| Crystal | Space group | Functional | Result | expt. |
|---|---|---|---|---|
| P3N5 (phosphorus(V) nitride) | Pna21 | DFT-r2SCAN | theoretical density 2.94 g cm⁻³; energy relative to competing phases 26 meV per atom; cohesive energy per atom 4.66 eV/atom | P3N5 (phase not stated): density 2.77 g/cm³ (crystal or theoretical maximum density) |
| ZrTiWS7 | Pmma | r2SCAN+rVV10 | theoretical density 3.79 g cm⁻³; energy relative to competing phases 232 meV per atom; cohesive energy per atom 5.16 eV/atom; density of states at the Fermi level 0.02 per eV per atom | - |
| Pd2PtCuHg2 | P4mm | DFT-r2SCAN | theoretical density 15.01 g cm⁻³; energy relative to competing phases 31 meV per atom; cohesive energy per atom 3.30 eV/atom; density of states at the Fermi level 0.29 per eV per atom | - |
| ordered Ta0.5Nb0.5Mn2Sn | P4/mmm | DFT-r2SCAN | theoretical density 9.25 g cm⁻³; energy relative to competing phases 25 meV per atom; cohesive energy per atom 4.31 eV/atom; density of states at the Fermi level 0.37 per eV per atom | - |
| AlB4O7F | Pmmn | DFT-r2SCAN | theoretical density 3.53 g cm⁻³; cohesive energy per atom 6.44 eV/atom | - |
| Bi2ZrO5 | P21/c | r2SCAN+rVV10 | theoretical density 8.90 g cm⁻³; energy relative to competing phases 40 meV per atom; cohesive energy per atom 5.39 eV/atom | - |
| Y2ZrN2S2 | P21/m | r2SCAN+rVV10 | theoretical density 4.71 g cm⁻³; cohesive energy per atom 6.51 eV/atom | - |
| Ni6Pd9In | P4/mmm | DFT-r2SCAN | theoretical density 10.81 g cm⁻³; energy relative to competing phases 54 meV per atom; cohesive energy per atom 4.29 eV/atom; density of states at the Fermi level 1.08 per eV per atom | - |
| MnScTiS4 | Imma | DFT-r2SCAN | theoretical density 3.22 g cm⁻³; energy relative to competing phases 32 meV per atom; cohesive energy per atom 5.06 eV/atom; density of states at the Fermi level 0.24 per eV per atom | - |
| Mn5Ge3C | P63/mcm | DFT-r2SCAN | theoretical density 7.46 g cm⁻³; energy relative to competing phases 93 meV per atom; cohesive energy per atom 4.01 eV/atom; density of states at the Fermi level 0.36 per eV per atom | - |
| Sr7Tc9O27 | P-31m | DFT-r2SCAN | theoretical density 5.94 g cm⁻³; energy relative to competing phases 28 meV per atom; cohesive energy per atom 5.64 eV/atom; density of states at the Fermi level 0.44 per eV per atom | - |
| CrAl3C3 | R3m | DFT-PBEsol | theoretical density 3.57 g cm⁻³; energy relative to competing phases 226 meV per atom; density of states at the Fermi level 0.19 per eV per atom | - |